DFT results

| crystal | space group | system | expt. | functional | remark | result |
|---|---|---|---|---|---|---|
| rock-salt LaS | Fm-3m | (001) surface, 17.4 Å film | LaS (phase not stated): work function 4.15 eV (1700 K, thermionic emission) | DFT-PBEsol | - | work function Φ 2.22 eV |
| NbSSe | #187 | neutral Va_Nb defect (site 1 of 3), 36-atom cell | - | PBE+D3(BJ) | - | average displacement of first-nearest-neighbor atoms away from the defect site -0.099 Å; largest displacement of a host atom 0.099 Å |
| Zr3Se2S4 | #2 | two-dimensional crystal, 2 layers | - | r2SCAN+D3(BJ) | - | theoretical energy gap 1.18 eV |
| rhodium nickel arsenide RhNiAs | #129 | neutral As_Ni defect, 24-atom cell | - | DFT-PBEsol | - | average displacement of first-nearest-neighbor atoms away from the defect site 0.049 Å; largest displacement of a host atom 0.241 Å |
| AlBNAs(11-20) slab | #160 | 6.5 Å film | - | DFT (LDA) | - | CBM depth below vacuum 3.98 eV |
| Mg2GeSiO6 | #146 | neutral Mg_Ge defect, 40-atom cell, from the pure elements | - | DFT-PBEsol | doubtful: it includes the strain energy of another functional's geometry | E_f 2.77 eV |
| PtPdSe2S2 | #2 | - | - | WC | - | theoretical width of the largest electronic gap close to E_F 0.226 eV; theoretical gap between the highest occupied and lowest unoccupied levels 0.226 eV |
| PtPdGeSi(100) slab | #31 | 5.4 Å film | - | DFT-PBEsol | - | mean nearest-neighbour (NN) spacing 2.403 Å; film thickness measured between the outermost atomic centers 3.562 Å; minimum interatomic distance 2.357 Å |